formula	case	functional	remark	principal ¹⁷⁷Hf hyperfine value (smallest in size) [MHz]	principal ¹⁷⁷Hf hyperfine value (middle in size) [MHz]	principal ¹⁷⁷Hf hyperfine value (largest in size) [MHz]
monoclinic hafnium dioxide	C-for-O substitution, charge +1, spin 1/2, on the O site with 3 Hf at a mean 2.08 Å, about C1 symmetry, nucleus: Hf with 7 O at 2.05 to 2.24 Å, 3.03 Å from the atom with the most spin	hybrid DFT (HSE06)	the isotropic part lacks core polarization	7.26	7.57	10.1